At the r2SCAN+rVV10 level, a free-standing (100) film of 6 cation layers cut from monoclinic (P21/c) HfO2 (with 2 × (O replaced by 2 F) on each face per 27 Å² cell) (remark: not checked against measurements) shows a change from the bulk in the spacing between cation layers 1 and 2 (counted from the surface, mean of both faces) of 12.1 %, a change from the bulk in the spacing between cation layers 2 and 3 (counted from the surface, mean of both faces) of -1.0 % and a change from the bulk in the spacing between cation layers 3 and 4 (counted from the surface, mean of both faces) of 2.5 %.